Calculations on Mn3CoIr4 (P-3m1) with r2SCAN yield an incompressibility of 219 GPa.